Computed values

crystal	symmetry	theory	states at the Fermi level per eV per atom of its element (Ag 4d)	states at the Fermi level per eV per atom of its element (Au 5d)	states at the Fermi level per eV per atom of its element (Sn 5s)	states at the Fermi level per eV per atom of its element (Sn 5p)
Ag3Au4Sn	I4/mmm	DFT-r2SCAN	0.040	0.071	0.081	0.48